{"compound": "cubic LaIrGe", "space_group": "P213", "method": "r2SCAN meta-GGA", "ΔH_f [eV atom⁻¹]": -0.95}
{"compound": "Ti2V2Si2C", "space_group": "Cm", "method": "r2SCAN meta-GGA", "ΔH_f [eV atom⁻¹]": -0.50}
{"compound": "Hf4NbS10", "space_group": "C2/m", "system": "sheet, 1 layer", "method": "HSE06+D3(BJ)", "remark": "doubtful: it includes the strain energy of another functional's geometry", "ΔH_f [eV atom⁻¹]": -1.57}
{"compound": "rhombohedral Sc2TeSe", "space_group": "R-3m", "method": "GGA-PBEsol", "ΔH_f [eV atom⁻¹]": -1.45}
{"compound": "In2Al5GaTe4S4", "space_group": "Cm", "method": "rVV10", "ΔH_f [eV atom⁻¹]": -0.54}
{"compound": "Cu2HfSe2S", "space_group": "P21/m", "method": "PET-MAD-S 1.6 (machine-learned potential)", "ΔH_f [eV atom⁻¹]": -0.92}
{"compound": "orthorhombic V2WGe6", "space_group": "C222", "method": "SCAN", "remark": "doubtful: it includes the strain energy of another functional's geometry", "ΔH_f [eV atom⁻¹]": -0.11}
{"compound": "orthorhombic La4RuIr", "space_group": "Cmmm", "method": "r2SCAN+SOC", "remark": "doubtful: it includes the strain energy of another functional's geometry", "ΔH_f [eV atom⁻¹]": -0.47}